Computed values

When orthorhombic RhTbH<sub>3</sub> (space group Cmcm, No. 63) is calculated with DFT (r2SCAN) (remark: 4f moments left out), the net magnetization is 0.00 μB/atom. When orthorhombic Mn<sub>2</sub>Th<sub>3</sub>Ge<sub>7</sub> (space group Cmmm, No. 65) is calculated with DFT (r2SCAN), the net magnetization is 0.00 μB/atom.